Simulation summary

Sr2Pt3SnGe4 (space group P-4m2, No. 115)
functional: r2SCAN
reflectivity at 450 nm: 45 %
reflectivity at 550 nm: 54 %
reflectivity at 633 nm: 54 %
reflectivity at 650 nm: 55 %

YNiC (space group P42/mmc, No. 131)
functional: r2SCAN
reflectivity at 450 nm: 43 %
reflectivity at 550 nm: 45 %
reflectivity at 633 nm: 43 %
reflectivity at 650 nm: 44 %

Ba2ScO4 (space group I4/mmm, No. 139)
functional: r2SCAN
reflectivity at 450 nm: 6 %
reflectivity at 550 nm: 4 %
reflectivity at 633 nm: 24 %
reflectivity at 650 nm: 24 %

Ti2Au6Al (space group P42/mnm, No. 136)
functional: r2SCAN
reflectivity at 450 nm: 46 %
reflectivity at 550 nm: 43 %
reflectivity at 633 nm: 45 %
reflectivity at 650 nm: 46 %

Ag4Au4Sn (space group I4/mmm, No. 139)
functional: r2SCAN
reflectivity at 450 nm: 61 %
reflectivity at 550 nm: 74 %
reflectivity at 633 nm: 81 %
reflectivity at 650 nm: 82 %

Ni5CuZn6 (space group Cmmm, No. 65)
functional: r2SCAN
reflectivity at 450 nm: 39 %
reflectivity at 550 nm: 53 %
reflectivity at 633 nm: 61 %
reflectivity at 650 nm: 63 %

La4HfN5 (space group I4, No. 79)
functional: r2SCAN
reflectivity at 450 nm: 24 %
reflectivity at 550 nm: 22 %
reflectivity at 633 nm: 20 %
reflectivity at 650 nm: 20 %

HfCu2Zn (space group Fm-3m, No. 225)
functional: r2SCAN
reflectivity at 450 nm: 33 %
reflectivity at 550 nm: 47 %
reflectivity at 633 nm: 59 %
reflectivity at 650 nm: 58 %

Ag3Au5 (space group Pmm2, No. 25)
functional: r2SCAN
reflectivity at 450 nm: 39 %
reflectivity at 550 nm: 83 %
reflectivity at 633 nm: 92 %
reflectivity at 650 nm: 92 %

Li7Ge2 (space group Cmmm, No. 65)
functional: r2SCAN
reflectivity at 450 nm: 47 %
reflectivity at 550 nm: 52 %
reflectivity at 633 nm: 50 %
reflectivity at 650 nm: 49 %

ScGe (space group Cmcm, No. 63)
functional: r2SCAN
reflectivity at 450 nm: 42 %
reflectivity at 550 nm: 43 %
reflectivity at 633 nm: 41 %
reflectivity at 650 nm: 42 %

SrNiRhAs2 (space group I-4m2, No. 119)
functional: r2SCAN
reflectivity at 450 nm: 36 %
reflectivity at 550 nm: 39 %
reflectivity at 633 nm: 48 %
reflectivity at 650 nm: 49 %